Task: estimate the rVV10 result for La2CuZn (R3m).
Answer: bulk modulus 30 GPa

Task: estimate the HSEsol result for Cd<sub>3</sub>ZnSe<sub>4</sub> (R3m).
Answer: lowest optical phonon at the zone centre (negative if imaginary) 30.09 cm⁻¹

Q: What does r2SCAN meta-GGA give for Pd3Sn (Pmmn) (on the lattice of Ag3Sn)?
A: The lowest optical phonon at the zone centre (negative if imaginary) is 31.64 cm⁻¹.

Task: estimate the MACE-MPA-0 (machine-learned potential) result for InGaTe2 (I4/mcm) (-0.5% uniaxial strain along [100]).
Answer: lowest optical phonon at the zone centre (negative if imaginary) -31.81 cm⁻¹